First-principles data

crystal, space group, method, magnetization M [Bohr magnetons per atom]
BiO2, F-43m, r²SCAN, 0.00
Ca4Al6O13, I-43m, r²SCAN, 0.00